Computed values

Within PBEsol, TiTa4Fe5 (P4/mmm) is found to have a density of electronic states g(E) within roughly 0.2 eV on either side of the Fermi level of 0.764 states/eV per atom, a spin polarization near E_F of 69.24 %, an isotropic shear modulus μ (Hill approximation) of 76.65 GPa, an aggregate Young's modulus Y (VRH) of 207.2 GPa, an elastic constant C11 of 341.5 GPa and an elastic constant C12 of 175.6 GPa.

Mo2FeB2 (P4/mbm) (+0.8% biaxial strain in the (110) plane) was studied in PBEsol, where its net spin moment equals 0.36 Bohr magnetons per atom.

CTe2 (Pbcn) was studied in HSE06+D3, where its distance from carbon to the furthest atom in its first coordination sphere equals 1.895 angstrom.

Within r2SCAN, Hf4CrC2Te (P-6m2) (remark: doubtful) is found to have a formation enthalpy of -0.63 eV atom⁻¹.

Mg2CuAl (P6_3/mmc) was studied in PBEsol, where its volume equals 17.3 A^3/atom.

Nb3Cu4 (I4/mmm) was studied in PBEsol, where its volume equals 14.3 A^3/atom.

Within vdW-DF2, Ti2FeCo2 (Immm) (+2% uniaxial strain along [001]) is found to have a density of electronic states g(E) within roughly 0.2 eV on either side of the Fermi level of 1.256 states/eV per atom, a spin polarization near E_F of -14.42 % and a largest single-site spin moment (m_max) of 1.261 μ_B.

Within PET-OMat-S (machine-learned potential), Sc2ZrIn (P4/mmm) is found to have a lowest Γ-point phonon frequency excluding acoustic modes (imaginary reported as negative) of 105.8 1/cm.

CsCaBiBr6 (P-31c) was studied in PBEsol, where its electron band mass equals 2.16 m_0.

Within r²SCAN+SOC, NbMoAuAl5 (Pmm2) is found to have a calculated bandgap energy of 0.00 eV.

Sn2STe (Amm2) was studied in HSE06, where its strong-absorption edge at α = 10 × 10⁴ cm⁻¹ equals 1.004 eV, its reflectance (589 nm) equals 56.66 %, its index of refraction at 589 nm equals 4.144, its extinction coefficient at 589 nm equals 3.432, its index of refraction at 193 nm equals 1.043 and its extinction coefficient at 193 nm equals 2.041.

Within r2SCAN, CdHg4STe4 (Imm2) (on the lattice of MgHg4STe4) is found to have a calculated bandgap energy of 0.00 eV.